Calculated properties

When a S–N defect pair (SO–NO) in monoclinic HfO2 [P21/c] (charge 0, spin 1/2, on the O site with 4 Hf at a mean 2.20 Å and the O site with 3 Hf at a mean 2.08 Å, about C1 symmetry, nucleus: Hf with 5 O at 2.06 to 2.25 Å, 1 N at 2.18 Å and 1 S at 2.59 Å, 2.18 Å from the atom with the most spin) is calculated with PBEsol on HSE06 geometries (remark: this charge is never the stable one), the net spin on the atom (in its Voronoi cell) is 0.005 electrons.
When a C atom (in a molecule with no bond to the surface; bonded to 3 H and O) of intact adsorbed SiMe3(OMe) on Si(100)-(2×1) with every dimer capped by one OH and one H, the OH groups aligned on one side of the row (0.85 nm⁻² coverage) is calculated with PBEsol ΔSCF on r2SCAN+rVV10 geometries (remark: not checked against measurements; the surface is metastable, as it has a lower form), the core-level C 1s binding-energy shift (relative to C bonded to 3 H and O in gaseous SiMe3(OMe)) is -0.35 eV.
We ran rev-vdW-DF2 on the band of the O-H stretch of OH bonded to Si (one mode per cell) at the reacting site after the step O-H* + O-Ru(EtCp)* → (O)2Ru* + EtCpH (earlier: Ru(EtCp)(dmpd) binds at O-H and loses dmpd as Hdmpd; dmpd = 2,4-dimethylpentadienyl) on a-SiO2 terminated by OH at an areal density of 4.1 nm⁻² (1.5 nm² surface cell) (remark: such values missed their lab check in r2SCAN+rVV10; one small patch, and a learned potential made the glass; the product may have lower forms) and found that its harmonic wavenumber is 3688 cm-1.
When HCl-induced splitting of Zn(OH)(H2O)2-SeH (ZnSe model cluster) at its Zn–Se bond under aqueous conditions (route starting with metal binding of the new group, in 1 M pre-associated etchant with 3 extra explicit solvent waters) is calculated with ωB97M-V/C-PCM//B3LYP-D4 (remark: this method missed its lab check; includes the metal's uptake of water; the metal may hold too few waters), the Gibbs energy of the reactant complex relative to the separated reactants (25 °C) is -76.1 kJ/mol, the Gibbs energy of the first transition state relative to the separated reactants (Zn-Cl forms, 25 °C) is -64.7 kJ/mol, the Gibbs energy of the intermediate relative to the separated reactants (with the bond whole and a new group other than water on the metal, 25 °C) is -92.3 kJ/mol, the Gibbs energy of the second transition state relative to the separated reactants (Zn-Se breaks, 25 °C) is -33.0 kJ/mol and the Gibbs energy of the product complex relative to the separated reactants (25 °C) is -52.2 kJ/mol.
We ran rev-vdW-DF2//r2SCAN+rVV10 on the etch step (*Ge)(*GeH)GeF2 → the surface without it + GeF2(g) (GeF2 leaving; once the site has reacted with 1 HF) on Ge(110), with one H on each top Ge atom (1.36 nm² cell) (remark: not checked against measurements) and found that its reaction energy (to the adsorbed products, before desorption) is 0.43 eV.
We ran HSE06 on r2SCAN geometries on an O atom (bonded to 2 Ga and 1 Zn; 3.54 Å from the defect) at interstitial H (charge -1; as H on metal; nearest metals Ga at 1.6 Å, Ga at 3.3 Å, Ga at 3.4 Å, Ga at 3.5 Å and Ga at 3.5 Å) in amorphous Ga-Zn-O with Ga:Zn = 2:1 (remark: such values missed their lab check; a learned potential made the glass; usually not the lowest form at this charge) and found that its quadrupole coupling C_Q of ¹⁷O is 4.78 MHz.
When the recoil ejection of InF from the surface of initially bare amorphous InGaZnO4, then modified (O replaced by 2 F: 7.7 per nm²) (kick along the outward normal to the group InF as a whole with ligands that it shared with its neighbours, which has 2 In-O, 3 In-F and 1 F-Zn bonds to the surface and whose In lies 1.78 Å below the highest atom, 1.16 nm² cell at 0 K, one trajectory after a recoil of 9.486 eV) is calculated with r2SCAN molecular dynamics (remark: may be off, as the trajectory didn't conserve energy well; a learned potential made the glass), the gain in potential energy (at 15.22 fs) is 1.14 eV, the gain in potential energy (at 31.8 fs) is 2.19 eV, the gain in potential energy (at 48.55 fs) is 3.69 eV, the gain in potential energy (at 66.69 fs) is 4.42 eV, the gain in potential energy (at 90.94 fs) is 5.03 eV and the gain in potential energy (at 121.6 fs) is 6.48 eV.
When In at the Σ13 (431) symmetric tilt grain boundary about [-111] in bcc Mo (1 solute atom per 1.01 nm²) is calculated with r2SCAN (remark: only its sign was checked against measurements), the Rice-Wang change in the work of separation per solute atom (negative if embrittling) (solute left where the cleavage finds it) is -1.42 eV and the change in the work of separation per area (solute left where the cleavage finds it) is -0.22 J/m².
When substitutional C on an O site near the amorphous SiO2/amorphous InGaZnO4 interface (a-InGaZnO4 side of interface 2, d = 2.2 Å) is calculated with HSE06 (remark: one site in one model; a metastable level; includes a wider rearrangement of the stack; an unsure charge correction; this method missed its lab check), the transition level above valence band of amorphous InGaZnO4 (+3/+2) is 1.16 eV.
When a bilayer of WSiGeN4 (N-Ge-N-W-N-Si-N from the bottom) on MoSi2N4 in AbBcBbA AcCbCcA stacking (sites lettered from the bottom, anions in capitals, strained to a common lattice) is calculated with optB86b-vdW (remark: not checked against measurements), the energy relative to AbBcBbA BaAcAaB stacking is 74.74 meV per unit cell, the interlayer spacing between the facing atomic planes is 3.409 Å and the electrostatic potential step (vacuum above minus below) is 535.9 mV.
We ran r2SCAN on an In atom (neighbours O at 2.02, 2.08, 2.14 and 2.27 Å; nearest metal In at 3.11 Å; 3.53 Å from the defect) at an O vacancy (charge +2; the missing O was bonded to 2 In and 2 Zn; nearest metals In at 2.0 Å, In at 2.2 Å, Zn at 2.6 Å, Zn at 2.9 Å and Zn at 3.1 Å) in a-InGaZnO (In:Ga:Zn = 3:1:1) (remark: such values missed their lab check, which had only other elements; a learned potential made the glass; includes a lasting rearrangement of the glass; the sign means little, as η is near 1) and found that its quadrupole coupling C_Q of ¹¹⁵In is -346 MHz and its field-gradient asymmetry η is 0.96.
When a Pd dopant on a Zr site (PdZr) in monoclinic ZrO2 [P21/c] (charge -1, spin 1/2, about C1 symmetry, nucleus: O with 2 Zr at 2.00 to 2.08 Å and 1 Pd at 2.24 Å, 2.24 Å from the atom with the most spin) is calculated with HSE06, the net p spin on the atom (in its PAW sphere) is 0.104 electrons.
When the H3O⁺-promoted hydrolysis of the Si–N bond of the Si3N4 model cluster SiF3-NHSiH3 in water (with 2 extra explicit water molecules and 1 M etchant, via an associative route other than the lowest route identified) is calculated with DLPNO-CCSD(T)/CBS//B3LYP-D4 plus ωB97M-V/SMD solvation (remark: this method missed its lab check; ωB97M-V's Si-N barriers are far below those from measured etch rates), the Gibbs energy barrier at 25 °C (largest rise from the reactants or any minimum reached first) is 55.6 kJ/mol.
When an O atom (neighbours Ga at 1.83 Å (which has 4 O), Ga at 1.87 Å (4 O), Ga at 1.87 Å (4 O)) in amorphous In-Ga oxide (In:Ga = 1:5) (defect-free, quenched sample 8, 1 eV broadening, energy scale calibrated to ZnO's measured peak) is calculated with LAK with a full core hole on r2SCAN geometries (remark: such values missed their lab check; a learned potential made the glass), the onset of the O K-edge absorption (where the cross-section reaches 0.25 Mb) is 532.90 eV, the centroid of the O K-edge absorption (over 528 to 548 eV) is 538.94 eV and the peak energy of the O K-edge absorption (the only peak) is 536.2 eV.
When a surface N atom (bonded to 3 Si; 2.0 Å below the adsorbate-free surface's top heavy atom; one of 3 alike) beside intact adsorbed HNMe2 on clean (10-10) surface of β-Si3N4 (0.76 nm⁻² coverage) is calculated with r2SCAN ΔSCF on r2SCAN+rVV10 geometries (remark: its lab check passed, but had no case like this; a bond of the surface opens), the core-level N 1s binding energy (from the vacuum level of the adsorbate-free surface, calibrated to one measured line) is 403.23 eV, the core-level N 1s binding-energy shift (relative to the substrate's own line) is -0.28 eV, the initial-state part of the N 1s shift (relative to the substrate's own line) is -0.10 eV and the final-state (screening) part of the N 1s shift (relative to the substrate's own line) is -0.18 eV.
When an isolated H adatom on Al(100) is calculated with PBEsol (remark: the same calculation in r2SCAN+rVV10 missed its lab check on barriers), the hopping diffusion barrier in the easiest direction is 0.209 eV.
When anatase TiO2 with 3 B_Ti + 1 B_i per 16 f.u. (most stable configuration found, fully relaxed cell, P1 symmetry, ideal anatase axes with a ≤ b) is calculated with LDA (remark: the same calculation in r2SCAN+rVV10 missed its lab check), the soft-mode frequency along a is 307 cm-1, the soft-mode frequency along b is 438 cm-1, the soft-mode frequency along c is 360 cm-1, the soft-mode share of the ionic permittivity along a is 0.09, the soft-mode share of the ionic permittivity along b is 0.09 and the soft-mode share of the ionic permittivity along c is 0.12.
When Sr on Hf's site in HfZrO4 [Pc] (polar orthorhombic phase, Hf and Zr in alternate (001) planes, charge 0, atom: O with 1 O at 1.49 Å, 1 Hf at 2.13 Å, 1 Zr at 2.19 Å and 1 Sr at 2.61 Å, 2.6 Å from the defect) is calculated with PBEsol ΔSCF on r2SCAN geometries (remark: such values missed their lab check; less sure, as charge may have moved towards the hole), the core-level O 1s binding-energy shift (relative to the same site in the perfect crystal) is 2.88 eV and the core-level O 1s binding-energy shift (relative to the mean over O's sites in the perfect crystal) is 2.65 eV.
We ran LAK on r2SCAN geometries on O-doped InSb (F-43m, 4.5×10²⁰ cm⁻³, 3.12% of Sb sites substituted) (ordered neutral dopants, r2SCAN+rVV10 lattice parameters of the pristine host, spin-orbit coupling neglected) (remark: not checked against measurements; its carriers are neither clearly free nor bound) and found that its band velocity relative to the undoped band's (corrected for the array's band folding, conduction band, at the level that one electron per dopant would reach) is 0.79, its spectral weight kept by the unfolded band (conduction band, at the level that one electron per dopant would reach) is 64 %, its share of the band on O (conduction band, at the level that one electron per dopant would reach) is 1.4 % and its share of the band on the replaced atom before doping (conduction band, at the level that one electron per dopant would reach) is 1.5 %.
When an O atom (bonded to 2 In and 2 Zn; 2.76 Å from the defect) at an O vacancy holding two H (charge +2; as one H on metal and a hydroxyl; the missing O was bonded to 1 In and 3 Zn; nearest metals In at 1.9 Å, Zn at 2.2 Å, Zn at 2.2 Å, Zn at 2.3 Å and In at 3.3 Å) in amorphous In-Zn-O with In:Zn = 1:3 is calculated with r2SCAN (remark: such values missed their lab check; a learned potential made the glass), the quadrupole coupling C_Q of ¹⁷O is -2.38 MHz and the field-gradient asymmetry η is 0.69.
When Ga vacancy near the pseudomorphic In0.5Ga0.5As/InP(001) interface (2.3 Å into the In0.5Ga0.5As from interface 1, site bonded to 4 As) is calculated with HSE06 (remark: one site in one model; one charge is only metastable; the defect moves or rebonds away from this site; not converged with the cell's size; this method missed its lab check; includes rebonding), the mass-weighted displacement ΔQ between the charge states (+1/-2) is 20.9 amu^½ Å.
When the reaction Al(CH3)(Cp)* → Al(Cp)* + CH3* on Al/Cu-terminated η2-CuAl(001) (axes b < c < a) is calculated with harmonic transition-state theory on r2SCAN+rVV10//rev-vdW-DF2 (remark: the same calculation in rev-vdW-DF2 missed its lab check on barriers), the log10 of the forward rate constant in s⁻¹ (200 °C) is 10.2, the log10 of the forward rate constant in s⁻¹ (300 °C) is 10.9, the log10 of the forward rate constant in s⁻¹ (400 °C) is 11.4 and the log10 of the backward rate constant in s⁻¹ (300 °C, per site at unit coverages) is 9.8.
When the reaction AlH3(N(CH3)3)* → AlH2(N(CH3)3)* + H* on Al/Ni-terminated NiAl(110) precovered with 2.4 dmap per nm² (1.64 nm² cell, dmap: 1-dimethylamino-2-propoxide) is calculated with harmonic transition-state theory on rev-vdW-DF2 (remark: this method missed its lab check on clean surfaces' barriers; the layer has a lower arrangement that the search missed; may be too fast, as any rise to the separated fragments isn't counted), the log10 of the forward rate constant in s⁻¹ (200 °C) is 12.5, the log10 of the forward rate constant in s⁻¹ (300 °C) is 12.7 and the log10 of the forward rate constant in s⁻¹ (400 °C) is 12.8.
We ran harmonic transition-state theory on RPBE//rev-vdW-DF2 on CHCH2NH2* → CCH2NH2* + H* on Co/Si-terminated CoSi2(110) (remark: a much lower path may exist) and found that its log10 of the forward rate constant in s⁻¹ (200 °C) is -0.3, its log10 of the forward rate constant in s⁻¹ (300 °C) is 2.2, its log10 of the forward rate constant in s⁻¹ (400 °C) is 3.9 and its log10 of the backward rate constant in s⁻¹ (300 °C, per site at unit coverages) is 7.2.
When gaseous Zr(OMe)4(NCMe) (name: (acetonitrile)tetramethoxozirconium) is calculated with ωB97M-V without VV10//ωB97X-D3(BJ), the dipole moment is 7.47 D.
We ran r2SCAN molecular dynamics on a recoiling C atom in SiC [P63mc] (polytype 4H, PKA site: one of the inequivalent sites, coordination: 4 Si, cell: 192 atoms, 0 K, recoil angle: ~3° to [10-10] and 59° to a bonded neighbor's direction, impact parameter: 0.7 Å to Si at 3.5 Å along the recoil axis, recoil energy: 32.6 eV, one trajectory) and found that its potential energy over the perfect crystal's (at 2.46 fs) is 2.68 eV, its potential energy over the perfect crystal's (at 3.45 fs) is 4.44 eV, its potential energy over the perfect crystal's (at 4.99 fs) is 6.97 eV, its potential energy over the perfect crystal's (at 7.16 fs) is 10.12 eV, its potential energy over the perfect crystal's (at 10.71 fs) is 14.74 eV and its potential energy over the perfect crystal's (at 16.41 fs) is 19.04 eV.
We ran PBEsol on antipolar orthorhombic (Pbca) HfO2 with La on 12.5% of the cation sites and compensating vacancies on 3.12% of the O sites (clamped to the polar phase's (111) plane at 0% biaxial strain, in its own lowest orientation, one quasi-random Hf28La4O62 cell) (remark: not checked against measurements) and found that its calculated band gap (counting any defect levels) is 3.9 eV.
We ran harmonic transition-state theory on rev-vdW-DF2 on SiCl2N(CH3)2* → SiClN(CH3)2* + Cl* on the Si-terminated Mo5Si3(110) surface (remark: this method missed its lab check on barriers) and found that its log10 of the forward rate constant in s⁻¹ (200 °C) is 8.4, its log10 of the forward rate constant in s⁻¹ (300 °C) is 9.2, its log10 of the forward rate constant in s⁻¹ (400 °C) is 9.9 and its log10 of the backward rate constant in s⁻¹ (300 °C, per site at unit coverages) is 2.9.
When one impact of a neutral 50 eV Ar atom on clean W(110) (angle to normal: 55°, impact parameters: 1.28 Å and 1.59 Å (two top-layer W atoms), slab temperature: 0 K, depth origin: topmost host atom, positive downward) is calculated with r2SCAN molecular dynamics (remark: one trajectory, not a mean), the kinetic energy of the slab (at 26 fs) is 0.01 eV, the kinetic energy of the slab (at 30.4 fs) is 0.16 eV, the kinetic energy of the slab (at 33.3 fs) is 0.94 eV, the kinetic energy of the slab (at 44.7 fs) is 4.07 eV, the kinetic energy of the slab (at 62.7 fs) is 2.66 eV and the kinetic energy of the slab (at 84.8 fs) is 1.78 eV.
We ran PBEsol on HSE06 geometries on a vacancy–Mg defect pair (VP–MgGa) in cubic GaP (charge -3, spin 1/2, about Cs symmetry, nucleus: Mg with 3 P at 2.59 to 2.64 Å and 3 Ga at 2.80 to 2.95 Å, part of the defect, 2.94 Å from the atom with the most spin) and found that its quadrupole coupling eQVzz/h of ²⁵Mg is -2.43 MHz and its net spin on the atom (in its Voronoi cell) is 0.060 electrons.
We ran LAK on r2SCAN geometries on c-BN:Ge (F-43m) with Ge_B on 3.12% of B sites, 2.7×10²¹ cm⁻³ (periodic neutral impurities, r2SCAN lattice of the undoped host, spin-orbit coupling neglected) (remark: not checked against measurements) and found that its Fermi level above the conduction band edge (undoped host with as many electrons in rigid bands) is 0.721 eV and its density of states at the Fermi level (undoped host with as many electrons in rigid bands) is 6e+21 per eV per cm³.
We ran HSE06 on r2SCAN geometries on an In atom (neighbours O at 2.06, 2.07, 2.12, 2.16 and 2.17 Å; nearest metal In at 3.14 Å; 4.66 Å from the defect) at an O vacancy holding one H (charge 0; as H on metal; the missing O was bonded to 3 In and 1 Ga; nearest metals Ga at 1.8 Å, In at 2.3 Å, In at 2.5 Å, In at 2.8 Å and In at 3.5 Å) in a-InGaZnO (In:Ga:Zn = 10:1:1) (remark: a learned potential made the glass; it may ionize in a larger cell; this form is never the stable one in HSE06) and found that its net s spin on the atom (in its PAW sphere) is 0.004 electrons, its net p spin on the atom (in its PAW sphere) is 0.003 electrons and its net d spin on the atom (in its PAW sphere) is 0.001 electrons.